{"formula": "4H-SiC", "case": "missing C atom paired with a substitutional Ti impurity at the Si site, 4H polytype, C(h) and Si(k) sites, q = +1, S = 1/2, symmetry ~Cs", "xc": "PBEsol on HSE06 geometries", "net spin on all the C atoms [electrons]": 0.23, "net spin on all the Si atoms [electrons]": 0.40, "net spin on all the Ti atoms [electrons]": 0.38}